Calculated properties

Within a collision-limit estimate on r2SCAN-D4//PBE0-D3(BJ), the gas-phase reaction GaH2(OiPr) → GaH(OiPr) + H (remark: not checked against measurements) is found to have a log10 of an upper bound on the high-pressure rate constant in s⁻¹ (200 °C) of -18.7, a log10 of an upper bound on the high-pressure rate constant in s⁻¹ (300 °C) of -12.5 and a log10 of an upper bound on the high-pressure rate constant in s⁻¹ (400 °C) of -8.2.